{"formula": "slab model of the orthorhombic Pca21 HfO2 (001) surface (free-standing, 6 cation layers)", "case": "polar axis c, with 2 × (OH⁻ added on the positive face and H⁺ added on the negative face) per 26 Å² cell, faces named by its polarization as cut", "xc": "one-shot HSE06 on r2SCAN+rVV10 orbitals and geometries", "remark": "not checked against measurements; the film left that phase as it relaxed, and what it became depends on the search; rough, as the bare film leaves this phase", "reaction energy relative to the bare film per pair of charges added to the surfaces, with uptake of H2O (negative if favorable) [eV]": -1.851}
{"formula": "slab model of the orthorhombic Pca21 ZrO2 (011) surface (free-standing, 4 cation layers)", "case": "3 adsorbed H2O per face in a 38 Å² cell, negative face given 1 H⁺ taken from the positive face, polar direction c", "xc": "HSE06 on r2SCAN+rVV10 geometries", "remark": "not checked against measurements; rough, as the bare film leaves this phase", "reaction energy ΔE_rxn for H2O uptake (per cell, bare-film reference, negative if downhill) [eV]": -5.432}
{"formula": "slab model of the orthorhombic Pca21 Hf0.5Zr0.5O2 (001) surface (free-standing, 6 cation layers)", "case": "polar axis c, Hf and Zr in alternate planes, at +1.5% biaxial strain, with 1 × (OH⁻ added on the positive face and H⁺ added on the negative face) per 27 Å² cell", "xc": "LDA on r2SCAN+rVV10 geometries", "remark": "not checked against measurements; rough, as the bare film leaves this phase", "reaction energy relative to the bare film per pair of charges added to the surfaces, with uptake of H2O (negative if favorable) [eV]": -1.171}